L21 TiRu2Al by DFT-HSE06 => electronic density of states near the Fermi level (within about 0.2 eV) 0.684 states/eV per atom, Fermi-surface average of vF 4.106 10⁵ m/s, VRH shear modulus G 103.2 GPa, Young's modulus (Voigt–Reuss–Hill average) 270.1 GPa, elastic constant C11 388.1 GPa, elastic constant C12 158.7 GPa
Na2CdPbO4 [P2/m] by BEEF-vdW => V/N 13.9 Å³/atom
TiNb2AlC3 [R3m] by PET-OMat-S (machine-learned potential) => ΔHf -0.31 eV per atom
rhombohedral BiVCl6 [R-3, No. 148], ε_[0001] = +2%, uniaxial by r²SCAN+SOC => electronic density of states near the Fermi level (within about 0.2 eV) 0.745 states/eV per atom, max. atomic spin moment ms 1.930 μ_B, maximum absolute m_orb over all atomic sites 0.081 μ_B
tetragonal Cr3C2 [P4/mbm, No. 127], +1.5% biaxial (110) strain at constant perpendicular cell length by rSCAN => electronic density of states near the Fermi level (within about 0.2 eV) 0.923 states/eV per atom
Sb2Se2Te [R-3m], +1% uniaxial strain along [11-20] by rVV10 => ΔE vs. the undeformed cell 0.495 meV atom⁻¹, longitudinal stress in uniaxial tension (+) or compression (−) 0.524 GPa
NbPd2 [Immm] by DFT-HSE06 => V/N 15.4 Å³/atom
rhombohedral ScIn3AlN5 [R3m, No. 160] by DFT-HSE06 => me* 0.19 m_e
cubic CrZn12 [Im-3, No. 204] by BLYP (remark: not the ground state) => electronic density of states near the Fermi level (within about 0.4 eV) 0.400 states/eV per atom, spin polarization near the Fermi level 0.55 %, max. atomic spin moment ms 2.728 μ_B
gamma′-AlCo3, +3% (001) biaxial strain by PBEsol+SOC => magnetic moment 0.94 μB/atom
tetragonal Nb3ZnIn2 [P4/mmm, No. 123] by PET-MAD-S 1.6 (machine-learned potential) (remark: without LO-TO splitting) => highest-frequency Γ mode without LO–TO splitting 234 cm^-1
CdBe2HgTe4 [I-42m] by mTASK => me* 0.27 m_e
tetragonal Na2NiCl5 [I4mm, No. 107] by DFT-PBEsol (remark: doubtful: it relaxed to a cell whose proportions differ from the given one's by over 8%) => me* 1.25 m_e
orthorhombic TaCoNi [Cmcm, No. 63] by DFT-r2SCAN => a-axis lattice constant 3.872 Å, unit cell dimension b 8.294 Å, unit-cell parameter c 4.759 Å, ρ 12.98 g/cm^3, average distance from each atom to its closest neighbor 2.438 Å
triclinic C14H12N2S4 [P-1, No. 2], at p = 2 GPa by r²SCAN+D3(BJ) => directionally averaged hole effective mass (harmonic mean) 2.848 m_e
trigonal Mo2Ru3 [P3m1, No. 156], ε_[0001] = -0.75%, uniaxial by PET-OMAD-S (machine-learned potential) => V/N 14.1 Å³/atom
monoclinic HfZr3S8 [C2/m, No. 12], shear strain of +3.6% between the [010] and [100] directions by HSE06@PBE => calculated band-gap energy 1.84 eV
orthorhombic CuHg2AlTe4 [Pmn21, No. 31] by PET-OMAD-S+D3(BJ) (machine-learned potential) => V/N 29.4 Å³/atom
rhombohedral Mg3HgTeSe3 [R3m, No. 160] by DFT-HSE06 => calculated band-gap energy 1.98 eV
monoclinic C5FeO5 [C2/c, No. 15], at p = 0.5 GPa by DFT (LDA) (remark: doubtful) => directionally averaged hole effective mass (harmonic mean) 6.831 m_e
orthorhombic Au2O [Imma, No. 74] by DFT-r2SCAN => calculated direct band gap 0.892 eV
hexagonal Pd3InSn2 [P63/mmc, No. 194] by DFT-PBEsol => electronic density of states near the Fermi level (within about 0.4 eV) 0.513 states/eV per atom
Mg5HgS4Se2 [P3m1], -1.5% biaxial strain in the (11-20) plane by MGGAC => directionally averaged hole effective mass (harmonic mean) 0.622 m_e, 50th-percentile optical transition energy 7.662 eV
monoclinic ZnInGaSe2Te2 [C2, No. 5] by DFT-r2SCAN => lowest optical phonon frequency at Γ (imaginary shown as negative) 58.55 cm^-1